{"formula": "tetragonal MgPd₄Zn₄", "sg": "I4/mmm", "xc": "PET-OMat-S (machine-learned potential)", "remark": "without LO-TO splitting", "highest zone-center phonon frequency [cm⁻¹]": 302}
{"formula": "W8Co", "sg": "I4/mmm", "xc": "PET-OMat-S (machine-learned potential)", "remark": "without LO-TO splitting", "highest zone-center phonon frequency [cm⁻¹]": 201}